DFT results

Pb2ZrTiO6 (Pmm2); GGA-PBEsol (remark: doubtful: it includes the strain energy of another functional's geometry); heat of formation -2.44 eV/atom
MoWS2Te2 (#187); DFT-LDA; heat of formation -0.60 eV/atom
Zn4MgS5 (#160); PW91; heat of formation -0.97 eV/atom
SnTi2Ca3O9 (#38); LAK (remark: doubtful: it includes the strain energy of another functional's geometry); heat of formation -3.09 eV/atom
MoWS4 (#187); DFT-LDA (remark: doubtful: it includes the strain energy of another functional's geometry); heat of formation -1.07 eV/atom
WMo2TiSe8 (P-6m2); GGA-PBEsol (remark: doubtful: it includes the strain energy of another functional's geometry); heat of formation -0.74 eV/atom
MoVSe2Te2 (#187); DFT-LDA; heat of formation -0.44 eV/atom
NbZrPb2O6 (#99); GGA-PBE (remark: doubtful: it includes the strain energy of another functional's geometry); heat of formation -2.21 eV/atom
Zr2SrBaO6 (#123); r²SCAN (remark: doubtful: it includes the strain energy of another functional's geometry); heat of formation -3.61 eV/atom
Co2NiSi6 (#164); PET-OMat-S (machine-learned potential); heat of formation -0.44 eV/atom
Hf2PbCaO6 (#123); MACE-MPA-0 (machine-learned potential); heat of formation -3.06 eV/atom
HgCuAuI4 (#16); MACE-MPA-0 (machine-learned potential); heat of formation -0.31 eV/atom